Computed values

Compound, System, Theory, Remark, C_Q (e²qQ/h) of ¹⁷O [MHz]
low-density a-InGaZnO4 (ρ = 5.24 g/cm³), "O atom (bonded to 2 Ga and 1 Zn; 3.70 Å from the defect) at an O vacancy holding one H (charge -1; as H on metal; the missing O was bonded to 2 In and 2 Zn; nearest metals In at 1.7 Å, Zn at 1.8 Å, In at 2.1 Å, Zn at 2.3 Å and Ga at 3.4 Å)", HSE06 on r²SCAN geometries, "such values missed their lab check; a learned potential made the glass; it may ionize in a larger cell; metals trap two of the electrons, and in HSE06 such forms are almost never as stable as charge +1", 4.50